Simulation summary

Formula & Theory & Remark & Result \\
\hline
KNbO$_3$ (010)/ZnSe (110) junction & r2SCAN+rVV10 & - & work of separation W$_{sep}$ 0.80 J/m²; minimum atom–atom distance between film and substrate 2.06 Å; interface dipole -1.79 eV \\
AlSb (110)/AgInSe$_2$ (110) junction, coincidence cell 2 & r2SCAN+rVV10 & - & ideal work of separation 1.27 J/m²; d$_{min}$ across the interface 2.40 Å; interface dipole -0.14 eV \\
RbCl (100)/MgO (100) & r2SCAN+rVV10 with HSE06 band edges & - & valence band lineup (film measured from the substrate) -0.89 eV; conduction band lineup (film measured from the substrate) -1.29 eV \\
Al (001) on a TiSi$_2$ (111) (C49 type) substrate & r2SCAN+rVV10 & - & work of separation W$_{sep}$ 1.88 J/m²; metal–substrate work of adhesion W$_a$ (not exceeding 2σ_metal) 1.88 J/m²; wetting angle θ 55 degrees; interfacial separation 1.71 Å \\
Fd-3m LaMg2(100) on P4mm BaTiO3(100) & r2SCAN+rVV10 with HSE06 band edges & this method failed a lab check: a barrier's change between two metals on one substrate & n-SBH 0.00 eV; p-SBH 3.28 eV \\
InSe (0001) (P6$_3$/mmc)/K$_2$MgH$_4$ (001) junction & r2SCAN+rVV10 & - & work of separation W$_{sep}$ 0.20 J/m²; minimum atom–atom distance between film and substrate 3.23 Å; interface dipole 0.51 eV \\
Mg (10$\bar{1}$0)/Cu$_2$HgSiSe$_4$ (110) junction & r2SCAN+rVV10 & - & minimum atom–atom distance between film and substrate 2.56 Å; interface dipole -0.58 eV \\
GaAs/GaAsSb (Sb content 25%) heterojunction on GaAs(110) & HSE06 with spin–orbit coupling & - & conduction band lineup (second layer measured from the first layer) 0.060 eV; valence band lineup (first layer measured from the second layer) -0.405 eV; calculated E$_g$(first layer) 1.304 eV; calculated E$_g$(second layer) 0.959 eV \\